compound & symmetry & case & measured & functional & remark & result \\
\hline
SrLaAgIn & - & slab model of the (110) surface, about 8 Å thick, with gallium in place of the outermost indium & - & optB86b-vdW & - & work function 3.17 eV \\
MgYCo2Cu2 & Imm2, no. 44 & - & - & r2SCAN & - & density 6.711 g/cm³; mean distance to the nearest neighbour 2.574 Å; lattice constant a 4.807 Å; lattice constant b 5.057 Å; lattice constant c 7.292 Å; mean distance from Cu to its 6 nearest neighbours 2.525 Å \\
Mg3Tl4Al2 & C2/m, no. 12 & - & - & r2SCAN+rVV10 & - & formation energy 0.14 eV per atom \\
TiCo2Pt & P4/mmm, no. 123 & point defect Au_{Pt}, 25% Au doping & - & HSE06 & doubtful: it relaxed to a cell whose proportions differ from the given one's by over 8% & density of states within about 0.4 eV of the Fermi level 0.364 states/eV per atom; spin polarisation near the Fermi level -13.86 %; net spin moment of the cell 7.943 μB; largest spin moment on one atom 1.804 μB \\
LaMn2SiN & Cmcm & (100) surface, 5.7 Å film & - & r2SCAN & not the ground state & net magnetic moment 1.02 μB per atom \\
In8Sn3 & C2/m & (110) surface, 13.0 Å film & - & r2SCAN+D3(BJ)-ATM & doubtful & density of states within about 0.2 eV of the Fermi level 0.424 states/eV per atom \\
TiV3 & P4/nmm, no. 129 & (101) surface, 8.7 Å slab & - & BEEF-vdW & - & theoretical band gap 0.00 eV \\
ZrTiSnS6 & R3, no. 146 & - & - & r2SCAN+D3(BJ) & - & volume 21.8 Å³ per atom \\
6H-perovskite Ba3LaRu2O9 & - & point defect S_{O} (6-fold site), 1 of 18 replaced & - & r2SCAN & - & net spin moment of the cell 6.016 μB; largest spin moment on one atom 0.885 μB \\
Sr2ZnGa4Al3 & P-4m2, no. 115 & neutral point defect V_{Al} (5-fold site), supercell size: 30 atoms & - & HSE06 & - & density of states within about 0.4 eV of the Fermi level 0.276 states/eV per atom \\
2H-NbS2 & - & point defect Re_{Nb}, 25% Re doping & - & HSE06+D3(BJ) & - & density of states within about 0.4 eV of the Fermi level 0.487 states/eV per atom \\
Sc2CoSi2 & C2/m, no. 12 & - & - & PBEsol & - & density of states within about 0.2 eV of the Fermi level 0.714 states/eV per atom \\
Zr3Ag5 & - & slab model of the (110) surface, about 7 Å thick, with zinc in place of the outermost silver & - & r2SCAN & - & theoretical band gap 0.00 eV \\
MgLa2Y & P4mm, no. 99 & (110) surface, 5.2 Å slab & - & PBEsol & - & work function 3.11 eV \\
TiIrPdCu & F-43m & - & - & r2SCAN & - & formation energy -0.53 eV per atom \\
KTaO3 & Pm-3m, no. 221 & point defect P_{O}, 1 of 24 replaced & KTaO3 (Pm-3m): band gap = 3.5 eV (n-type) & HSE06 & doubtful & theoretical widest gap near the Fermi level 1.115 eV \\